Calculated properties

Calculations on GaGePt2Sr(100) surface (space group P4/nmm) (t_film = 8.6 Å) with r2SCAN+D3(BJ) yield an electron work function of 3.62 eV.

With r2SCAN, we obtain for CoCu3Ti4(100) surface (space group I4mm) (t_film = 4.3 Å) an electron work function of 4.11 eV.

Calculations on MoSi2-type AlAu2(101) surface (t_film = 15.6 Å) with r2SCAN+SOC yield an electron work function of 4.82 eV.

Calculations on FePt2Ti(100) surface (space group I4/mmm) (t_film = 7.7 Å) with LDA (remark: doubtful) yield an electron work function of 4.91 eV.

Calculations on Ni3Sn2Zr2(11-20) surface (space group R3m) (t_film = 10.9 Å) with r2SCAN yield an electron work function of 4.12 eV.

Calculations on a (110)-oriented film of Au5CuSn4 (≈12-Å-thick layer) with PBEsol yield an electron work function of 4.37 eV.

With HSE06+D3(BJ), we obtain for a sheet of VTaCSe2 (space group P3m1) (2 layers) (remark: doubtful) an electron work function of 4.87 eV.

With PBEsol, we obtain for the point defect Sn(Bi) in a sheet of BiCuZn (on 1 of 8 sublattice sites) (remark: doubtful) an electron work function of 3.97 eV.

With HSE06, we obtain for Bi7La3(010) surface (space group Cmmm) (t_film = 13.1 Å) an electron work function of 3.49 eV.

With r2SCAN, we obtain for Mo5TaW4(101) surface (space group P4/mmm) (t_film = 6.2 Å) an electron work function of 3.84 eV.

Calculations on AlPdSr2(11-20) surface (space group R3m) (t_film = 4.4 Å) with HSE06 yield an electron work function of 2.80 eV.

With r2SCAN-L, we obtain for IrMo(110) surface (space group P4/mmm) (t_film = 9.7 Å) an electron work function of 4.55 eV.